DFT results

Calculations on trifluoroacetylacetone (enol) adsorbed on hydroxylated monoclinic ZrO2(-111), with 4.5 bridging OH per nm² (coverage 0.75 per nm², reacted: split into C5H4O2F3 (on Zr) and H (on O), 1 O-H bond opened) with r2SCAN+rVV10 (remark: not checked against measurements; other products may be lower) yield a ΔE_ads, reactive, from the gas phase (exothermic < 0) of -1.90 eV. With PBEsol + non-self-consistent spin-orbit coupling on rescaled r2SCAN geometries, we obtain for a free-standing 0.73 nm diameter [110] nanowire of Au in Fm-3m (7 atoms per repeat, 300 K, current along the wire) (remark: not checked against measurements) a ballistic conductance Gb of 5.23 G₀, an area-specific ballistic conductance G_bal/A of 0.983 ×10¹⁵ S/m², a ballistic conductance per area normalized to the bulk value of 1.07 and a conductivity normalised by its bulk value at the same constant τ of 1.11. Calculations on the decomposition Rh(CH2CHCH2)3* → Rh(CH2CHCH2)2(CH2CCH2)* + H* over MnP-structured RhSi (011), Si termination, axes b < a < c with RPBE//rev-vdW-DF2 (remark: this method puts whole depositions too far uphill) yield a ΔEr (each adsorbed species calculated separately) of -0.26 eV. Calculations on cyclo[C(CH2CH3)(SiI3)CHCHCHCH] adsorbed on Ru/Si-terminated CsCl-type RuSi(110) with rev-vdW-DF2 yield a ΔE_ZPE upon adsorption of 0.01 eV, a net Bader charge of the adsorbate of 0.13 e, a work-function difference between the surface with and without the adsorbate, one adsorbate per 1.7 nm² of -0.82 eV and a harmonic ν_max of the adsorbate of 3133 cm-1. With harmonic transition-state theory on rev-vdW-DF2, we obtain for the elementary step CCH2CH2CCCHCHC* + * → CCHCH2CCCHCHC* + H* on Ru(0001) (remark: this method missed its lab check on barriers) a log10(k1/s⁻¹), forward step, T = 200 °C of 8.7, a log10(k1/s⁻¹), forward step, T = 300 °C of 9.5, a log10(k1/s⁻¹), forward step, T = 400 °C of 10.0 and a log10 of the reverse rate constant in s⁻¹ at 300 °C, per site at unit coverages of 7.4. With rev-vdW-DF2//r2SCAN+rVV10, we obtain for the removal of one surface atom as GeBr4(g) on initially bare Si0.5Ge0.5(100), with buckled dimers (p(2×2)), after adsorbing 13.1 Br per nm² (1.23 nm² cell) (remark: not checked against measurements; a rebuilt layer, which a real surface needn't reach; an upper bound; one random arrangement of the alloy) an E_rem, lowest value among the sites found, any ligands sourced from the surface of 1.60 eV. With HISS + transition-state theory with r2SCAN prefactors, we obtain for substitutional hydrogen on an oxygen site, H_O, in amorphous indium gallium zinc oxide (In:Ga:Zn = 1:3:6) (mean over sites) (remark: a learned potential made the glass; not checked against measurements) a log10 of the rate in Hz at 100 °C for the lowest-barrier hop that takes H off a metal and into a hydroxyl, charge +1 of -6.1, a log10 of the rate in Hz at 250 °C for the lowest-barrier hop that takes H off a metal and into a hydroxyl, charge +1 of -0.7 and a log10 of the rate in Hz at 400 °C for the lowest-barrier hop that takes H off a metal and into a hydroxyl, charge +1 of 2.4. With PBE0-D3(BJ) on r2SCAN+rVV10 geometries, we obtain for the reaction Al-O + H2O → Al-OH + H-O of one molecule with one Al-O bond in glassy HfAl2O5 (at one 1.75 Å bond picked as typical, with the attacked Al bonded to 4 O, and the leaving O to 1 Al and 2 Hf at angles of 96° and 126° to the bond) (remark: barely checked against measurements; a learned potential made the glass; other bonds change too; probably about 0.2 eV too low, to judge by coupled cluster on molecules; the search is unsure in glasses with a metal; the attacked bond doesn't fully break; includes a lasting rearrangement of the glass) a barrier height ΔE‡ relative to the infinitely separated molecule and glass of 1.49 eV.